Simulation summary

lithium indate (LiInO₂) in R-3m, No. 166 was studied in a calculation of effective masses (r²SCAN on HSE06's structure, without spin-orbit coupling), where its direction-averaged hole mass equals 1.65 mₑ, its electron effective mass for density of states calculations equals 0.36 mₑ, its lightest principal electron mass equals 0.34 mₑ, its electron effective mass in the heaviest direction equals 0.42 mₑ, its energy separation to the next conduction band at the CBM equals 3.32 eV and its density of states effective mass of holes m_dh equals 11.31 mₑ.